| compound | symmetry | method | volume [Å³/atom] |
|---|---|---|---|
| Na₅S₄Sb | Cmc2₁ | r2SCAN meta-GGA | 25.9 |
| MgCuZn | Imma | r2SCAN meta-GGA | 14.8 |
| F₄HgPd | P4/mbm | r2SCAN meta-GGA | 13.8 |
| BaF₅Sc | P4/nmm | r²SCAN+rVV10 | 13.9 |